Q: What does r²SCAN+U give for a (10-10)-oriented trigonal Sc2MoO6 surface [P321] (on: anion)?
A: The adsorption energy of H on an anion is -1.59 eV.

Task: estimate the r²SCAN+U result for a (10-1)-oriented triclinic Na3MoO4 surface [P-1].
Answer: adsorption energy of H on an anion -0.01 eV

Q: What does r2SCAN give for a (011)-oriented ε-Bi2O3 surface [Pccn] (on: anion)?
A: The adsorption energy of H on an anion is -0.15 eV.

Q: What does r²SCAN+U give for a (2-1-16)-oriented rhombohedral MgTi3O6 surface [R-3]?
A: The adsorption energy of H on an anion is 0.20 eV.